Calculated properties

r²SCAN+rVV10 predicts that Hf₂TaS₂Se₄ (space group P3m1) (ε_[0001] = +0.8%, uniaxial) has a DOS within ~0.2 eV of EF of 0.287 states/eV per atom, an energy difference ΔE with respect to the unstrained lattice of 0.120 meV atom⁻¹ and a uniaxial stress (tension positive) of 0.295 GPa. optB88-vdW gives V₂Mn₃CoSi₂ (space group R3m) (remark: doubtful: the average over energy may be far from the value at the Fermi level itself, and can even change the other way) a DOS within ~0.2 eV of EF of 0.302 states/eV per atom. PBEsol predicts that Nb5Ir (space group C2/m) has a DOS within ~0.2 eV of EF of 0.587 states/eV per atom, a polycrystalline shear modulus in the Voigt-Reuss-Hill approximation of 79.77 GPa, an aggregate Young's modulus Y (VRH) of 213.2 GPa, a Voigt-Reuss-Hill Poisson ratio ν_VRH of 0.336, a polycrystalline longitudinal sound velocity of 5.477 km/s and a polycrystalline transverse sound velocity of 2.720 km/s. PBEsol predicts that CaCdMg₄Cu₄ (space group P-1) has a DOS within ~0.2 eV of EF of 0.430 states/eV per atom. r2SCAN predicts that Fe₄CoPd₃ (space group P4/mmm) has a DOS within ~0.2 eV of EF of 0.568 states/eV per atom, a spin polarization near EF of -58.05 % and a largest atomic spin magnetic moment of 3.295 μ_B. HSE06 predicts that Pt₃Mn₄ (space group R3) (pressurized to 5 GPa) (remark: not the ground state) has a DOS within ~0.2 eV of EF of 0.409 states/eV per atom, a spin polarization near EF of -28.47 % and a largest atomic spin magnetic moment of 4.332 μ_B. r2SCAN predicts that WAs2 (space group C2/m) (+2.4% biaxial strain in the (001) plane) has a DOS within ~0.2 eV of EF of 0.442 states/eV per atom, an energy difference ΔE with respect to the unstrained lattice of 15.78 meV atom⁻¹ and a half-trace of the in-plane stress tensor (compression negative) of 5.916 GPa. PBEsol gives Co₂Ag₂Ir₃ (space group Cm) (-0.8% isotropic strain within the (001) plane) a DOS within ~0.2 eV of EF of 1.135 states/eV per atom, a spin polarization near EF of -12.15 %, a largest atomic spin magnetic moment of 1.666 μ_B, an energy difference ΔE with respect to the unstrained lattice of 1.542 meV atom⁻¹ and a half-trace of the in-plane stress tensor (compression negative) of -2.304 GPa. PBEsol predicts that La₂ErAg (space group I4/mmm) has a DOS within ~0.2 eV of EF of 2.635 states/eV per atom, a spin polarization near EF of -53.62 % and a largest atomic spin magnetic moment of 2.465 μ_B. r²SCAN+rVV10 gives ordered Sr₀.₅Ca₀.₅N₂ (space group C2) (pressurized to 8 GPa) a DOS within ~0.2 eV of EF of 0.391 states/eV per atom. SOGGA gives Nb₄Ni (space group Fmmm) a DOS within ~0.2 eV of EF of 0.976 states/eV per atom. PBEsol+SOC predicts that Cr2MoCo5 (space group Cmmm) has a DOS within ~0.2 eV of EF of 1.241 states/eV per atom. SOGGA predicts that Zr₄AlN₅ (space group R-3m) has a DOS within ~0.2 eV of EF of 0.238 states/eV per atom. vdW-DF-cx gives WMo₂Ni (space group R-3m) a DOS within ~0.2 eV of EF of 0.941 states/eV per atom and a ⟨vF⟩ of 4.263 10⁵ m/s. r2SCAN predicts that B₅P₂NSb₂ (space group R3m) has a DOS within ~0.2 eV of EF of 0.075 states/eV per atom. LDA predicts that MnPt4Zn3 (space group Pmmm) has a DOS within ~0.2 eV of EF of 0.292 states/eV per atom, a spin polarization near EF of -6.48 % and a largest atomic spin magnetic moment of 3.684 μ_B. HSEsol gives ScSi₂ (space group Cmcm) (shear strain of +1.5% between the [010] and [100] directions) a DOS within ~0.2 eV of EF of 0.289 states/eV per atom, an energy difference ΔE with respect to the unstrained lattice of 1.134 meV atom⁻¹ and a shearing stress of 1.454 GPa. LDA (VWN) predicts that TaMo₂B₂ (space group P4/mbm) (+2.4% isotropic strain within the (001) plane) has a DOS within ~0.2 eV of EF of 0.575 states/eV per atom. LDA gives YScCTe (space group P6₃mc) (fixed YScCSe cell) a DOS within ~0.2 eV of EF of 0.198 states/eV per atom. PBEsol gives Pt₂Ni₃Al₅ (space group P2/m) (ε_[001] = -2.4%, uniaxial) a DOS within ~0.2 eV of EF of 0.352 states/eV per atom, an energy difference ΔE with respect to the unstrained lattice of 2.278 meV atom⁻¹ and a uniaxial stress (tension positive) of -2.201 GPa. BEEF-vdW gives In₂LaPt (space group Cmcm) (fixed Mg₂LaPt cell) a DOS within ~0.2 eV of EF of 0.682 states/eV per atom. optPBE-vdW gives YFe₂C₂ (space group I4/mmm) (fixed LaFe₂C₂ cell) a DOS within ~0.2 eV of EF of 0.718 states/eV per atom. r2SCAN gives Mo₃V (space group Cmcm) a DOS within ~0.2 eV of EF of 0.519 states/eV per atom. PBEsol gives Fe₅SnAl₄ (space group P4/mmm) a DOS within ~0.2 eV of EF of 1.000 states/eV per atom, a spin polarization near EF of -63.96 %, a largest atomic spin magnetic moment of 0.760 μ_B and an orbital magnetic moment of the most magnetic element of 0.036 μ_B.